Computed values

We ran PBE+D3(BJ) on trigonal Hf2 Se1 Te3 in No. 156 (remark: doubtful: the cell and its end members may not have kept one structure) and found that its energy relative to the composition-weighted average of HfSe2 and HfTe2 in their P-3m1 forms is 6.827 meV/atom.